Formula, System, Theory, Remark, Bader charge of the reacting O atom at the transition state [e], Bader charge of the reacting H atom at the transition state [e], Bader charge of the reacting Al atom at the transition state [e], Bader charge of the reacting C atom at the transition state [e]
amorphous SiO₂ film surface with an areal OH density of 4.1/nm², "reaction O-H* + AlMe2(OiPr) → O-AlMe(OiPr)* + CH4 (AlMe2(OiPr) = isopropoxodimethylaluminium) at a full inhibitor layer of (dimethylamino)trimethylsilane (bound by SiMe3(NMe2) + H* → SiC3H9* + C2H7N; 2.8 per nm²), 1.45 nm² supercell", r2SCAN+rVV10, one patch of a glass that a learned potential made; the slab has a lower form, -1.56, 0.54, 2.50, -0.64